Calculated properties

Compound & Space group & Case & Method & Remark & Result \\
\hline
reaction TiCpCl3(g) + 2 SiH3CH3(g) → TiSi2(s) + CpH(g) + 2 CH4(g) + 3 HCl(g) & - & - & ωB97M-V with measured sublimation enthalpies and rev-vdW-DF2's formation energy of the solid & this method missed its lab check & ΔH(298 K) of reaction 1.59 eV \\
gas-phase insertion reaction of SiF$_2$ with CuI giving Cu(SiF$_2$I) & - & - & r2SCAN-D4//ωB97X-D3(BJ) & the same calculation in ωB97M-V missed its lab check on transition metals' reaction enthalpies; a species has a lower, rearranged form & Δ$_r$H(298 K) -146.4 kJ/mol \\
h-BN & P63/mmc & B on N's site next to Be on B's site, at the measured lattice, charge 0, spin 1/2, about Cs symmetry, nucleus: N with 3 B at 1.41 to 1.46 Å, 2.66 Å from the atom with the most spin, mean of 2 alike & HSE06 & the sign means little, as η is near 1 & ¹⁴N quadrupole coupling constant e²qQ/h -0.53 MHz; asymmetry parameter η 0.98 \\
non-crystalline GeO$_2$ & - & reaction Ge-O + CH3OH → Ge-OCH3 + H-O of one molecule with one Ge-O bond, lowest identified by screening such bonds & PBE0-D3(BJ) on r2SCAN+rVV10 geometries & barely checked against measurements; a learned potential made the glass; probably about 0.2 eV too low, to judge by coupled cluster on molecules; the attacked bond doesn't fully break & E$_{TS}$ (vs. free gas + empty glass) -0.07 eV \\